Calculated properties

LiAg2 (space group P-3m1) | PET-OMAD-S (machine-learned potential) | shear modulus (Hill average): 29.87 GPa | Young's modulus (Hill average): 78.23 GPa | elastic constant C11: 134.4 GPa | elastic constant C12: 58.76 GPa | elastic constant C13: 28.52 GPa | elastic constant C33: 121.5 GPa
MnFePt (space group P3m1, no. 156) | SevenNet-0 (machine-learned potential) (remark: not the ground state) | shear modulus (Hill average): 85.80 GPa | Young's modulus (Hill average): 231.0 GPa | elastic constant C11: 534.5 GPa | elastic constant C12: 350.0 GPa | elastic constant C13: 48.76 GPa | elastic constant C33: 409.5 GPa
Cd<sub>2</sub>GaTaP<sub>4</sub> (space group Pmm2, no. 25) | DFT-PBEsol | shear modulus (Hill average): 17.77 GPa | Young's modulus (Hill average): 49.27 GPa | Poisson's ratio (Hill average): 0.386 | longitudinal speed of sound in a polycrystal: 4.201 km/s | transverse speed of sound in a polycrystal: 1.811 km/s | elastic Debye temperature: 214.3 K
NbVW2 (space group P2/m) | SevenNet-l3i5 (machine-learned potential) | shear modulus (Hill average): 49.44 GPa | Young's modulus (Hill average): 139.1 GPa | Poisson's ratio (Hill average): 0.407 | longitudinal speed of sound in a polycrystal: 4.857 km/s | transverse speed of sound in a polycrystal: 1.926 km/s | elastic Debye temperature: 258.2 K
Ba<sub>4</sub>ScNbSe<sub>8</sub> (space group C2/m, no. 12) | PET-MAD-S 1.6 (machine-learned potential) | shear modulus (Hill average): 24.36 GPa | Young's modulus (Hill average): 62.31 GPa
Ga<sub>2</sub>AlP<sub>3</sub> (space group I-4m2, no. 119) | SevenNet-l3i5 (machine-learned potential) | shear modulus (Hill average): 40.06 GPa | Young's modulus (Hill average): 102.6 GPa | elastic constant C11: 139.9 GPa | elastic constant C12: 33.14 GPa | elastic constant C13: 60.79 GPa | elastic constant C33: 113.2 GPa
K<sub>2</sub>CoNiF<sub>6</sub> (space group P4/mmm, no. 123) | MACE-MPA-0 (machine-learned potential) | shear modulus (Hill average): 33.93 GPa | Young's modulus (Hill average): 85.88 GPa | elastic constant C11: 108.1 GPa | elastic constant C12: 37.99 GPa | elastic constant C13: 37.53 GPa | elastic constant C33: 107.5 GPa
NaY<sub>2</sub>FeO<sub>6</sub> (space group R-3, no. 148) | SevenNet-l3i5 (machine-learned potential) | shear modulus (Hill average): 22.29 GPa | Young's modulus (Hill average): 60.47 GPa | elastic constant C11: 162.7 GPa | elastic constant C12: 72.06 GPa | elastic constant C13: 19.15 GPa | elastic constant C33: 113.2 GPa
SnSiO<sub>4</sub> (space group C2, no. 5) | SevenNet-l3i5 (machine-learned potential) | shear modulus (Hill average): 15.50 GPa | Young's modulus (Hill average): 38.36 GPa | Poisson's ratio (Hill average): 0.237 | longitudinal speed of sound in a polycrystal: 3.781 km/s | transverse speed of sound in a polycrystal: 2.218 km/s | elastic Debye temperature: 276.7 K
Al<sub>3</sub>P<sub>2</sub>As (space group Imm2, no. 44) | GFN1-xTB (tight binding) | shear modulus (Hill average): 35.42 GPa | Young's modulus (Hill average): 90.81 GPa
PtCoNiSi₆ (platinum cobalt nickel silicide) (space group Imm2) | MACE-MPA-0 (machine-learned potential) | shear modulus (Hill average): 37.50 GPa | Young's modulus (Hill average): 104.1 GPa
BaSrZr<sub>2</sub>O<sub>6</sub> (space group Fm-3m, no. 225) | SevenNet-l3i5 (machine-learned potential) | shear modulus (Hill average): 87.58 GPa | Young's modulus (Hill average): 220.2 GPa | elastic constant C11: 302.2 GPa | elastic constant C12: 75.69 GPa | elastic constant C44: 73.69 GPa | Poisson's ratio (Hill average): 0.257
In4As3Sb (space group P3m1) | DFT-PBE | shear modulus (Hill average): 21.33 GPa | Young's modulus (Hill average): 55.16 GPa | elastic constant C11: 73.48 GPa | elastic constant C12: 34.20 GPa | elastic constant C13: 23.81 GPa | elastic constant C33: 89.58 GPa
half-Heusler ScAuSn (space group F-43m) | DFT-PBEsol | shear modulus (Hill average): 46.78 GPa | Young's modulus (Hill average): 121.9 GPa | elastic constant C11: 148.4 GPa | elastic constant C12: 79.98 GPa | elastic constant C44: 57.67 GPa | Poisson's ratio (Hill average): 0.302
BaSrPCl (space group P4/mmm, no. 123) | PET-OMat-S (machine-learned potential) | shear modulus (Hill average): 20.82 GPa | Young's modulus (Hill average): 52.13 GPa | elastic constant C11: 61.81 GPa | elastic constant C12: 29.99 GPa | elastic constant C13: 11.53 GPa | elastic constant C33: 85.64 GPa
Cs<sub>3</sub>Cl<sub>2</sub>Br (space group Immm, no. 71) | DFT-PBEsol | shear modulus (Hill average): 6.31 GPa | Young's modulus (Hill average): 16.44 GPa | Poisson's ratio (Hill average): 0.303 | longitudinal speed of sound in a polycrystal: 2.510 km/s | transverse speed of sound in a polycrystal: 1.334 km/s